Simulation summary

1. ordered Y2Se0.5Te2.5 (C2/m): optB88-vdW density of states within about 0.2 eV of the Fermi level 0.172 states/eV per atom
2. C8H16N2O8S2 (P-1), pressure: 3 GPa: rVV10 (remark: doubtful: the cell isn't fully relaxed) mean electron mass 3.69 electron masses
3. manganese aluminum (Pm-3m), biaxial ε∥ = +1%, (110) plane: HSE06 net moment 1.8 μB per atom
4. LuCuO3 (Pbcm), +2.25% shear strain between [010] and [001]: r2SCAN onset of strong absorption (10 per μm) 1.540 eV, reflectance at 589 nm 36.51 %, refractive index at 589 nm 2.699, extinction coefficient at 589 nm 1.823, refractive index at 193 nm 1.948, extinction coefficient at 193 nm 0.453
5. AgSb2S4 (R-3m): r2SCAN+D3(BJ) density 5.189 g/cm³, mean distance to the nearest neighbour 2.658 Å, lattice constant a 3.830 Å, lattice constant c 36.25 Å, mean distance from the S site to its first shell of neighbours 2.698 Å
6. CuPt4Ti (F-43m): WC density of states within about 0.2 eV of the Fermi level 0.564 states/eV per atom
7. Hf2S5TaTe (P3m1), under biaxial strain of +1.6% in the (0001) plane, other dimensions fixed: rMS-RPBEl density of states within about 0.2 eV of the Fermi level 0.371 states/eV per atom
8. Al4Co3Cu (P4/mmm): PBEsol+SOC density of states within about 0.2 eV of the Fermi level 0.391 states/eV per atom
9. GaOSc3 (C2/c): PBEsol volume 17 Å³ per atom
10. antimony selenide bromide (P6_3mc): HSE06+D3 density 5.129 g/cm³, mean distance to the nearest neighbour 2.838 Å, lattice constant a 4.011 Å, lattice constant c 13.04 Å, mean distance from the Br site to its 3 nearest neighbours 2.988 Å [observed: SbSeBr (Pnma): density 5.57 g/cm³ (298 K, X-ray)]
11. BaGdIO6 (P312): SevenNet-0 (machine-learned potential) volume 18 Å³ per atom
12. MgPd2Ag (Fm-3m): LDA volume 15 Å³ per atom